DFT results

[DFT (PBEsol)] HgN2 [C2/m]: hole conductivity effective mass (directional harmonic mean) = 0.493 m_e
[vdW-DF-cx] orthorhombic YAgSSe [Cmm2, #35]: hole conductivity effective mass (directional harmonic mean) = 0.543 m_e
[PBEsol+D3(BJ)] monoclinic MgCdZn2Te2S2 [Cm, #8] (remark: doubtful): hole conductivity effective mass (directional harmonic mean) = 0.280 m_e
[r2SCAN meta-GGA] monoclinic CaZrP2O8 [C2/m, #12] (remark: doubtful): hole conductivity effective mass (directional harmonic mean) = 3.557 m_e
[r2SCAN+D4] tetragonal Mg2LiInS4 [I-42m, #121]: hole conductivity effective mass (directional harmonic mean) = 0.688 m_e
[SCAN+rVV10] tetragonal Ba4H4IBr3 [I4mm, #107]: hole conductivity effective mass (directional harmonic mean) = 0.878 m_e
[r2SCAN meta-GGA] trigonal CdZn5Se3Te3 [P3m1, #156]: hole conductivity effective mass (directional harmonic mean) = 0.339 m_e
[vdW-DF2] rhombohedral SnZnSe2 [R3m, #160]: hole conductivity effective mass (directional harmonic mean) = 0.545 m_e, G_Hill = 9.43 GPa, aggregate Young's modulus Y (VRH) = 24.44 GPa, C11 = 57.29 GPa, C12 = 20.03 GPa